Computed values

[DFT-r2SCAN] Ce2AuP2O (space group P-1, #2) (remark: the magnetic order is undecided): total magnetic moment per atom = 0.33 μB/atom
[DFT-r2SCAN] lanthanum gold oxide LaAuO2 (space group P63/mmc, #194): total magnetic moment per atom = 0.00 μB/atom
[DFT-r2SCAN] Ag (space group C2221, #20): total magnetic moment per atom = 0.00 μB/atom
[DFT-r2SCAN] Be4SiP4 (space group P-43m): total magnetic moment per atom = 0.00 μB/atom
[DFT-r2SCAN] Re6RuOs (space group P-6m2): total magnetic moment per atom = 0.00 μB/atom
[DFT-HSE06] NaBC5 (space group P-6m2, #187): total magnetic moment per atom = 0.00 μB/atom
[r²SCAN+rVV10] Cs2In2Sb2I (space group I4/mmm): total magnetic moment per atom = 0.00 μB/atom
[DFT-r2SCAN] beryllium indium sulfide BeIn2S4 (space group Fd-3m, #227): total magnetic moment per atom = 0.00 μB/atom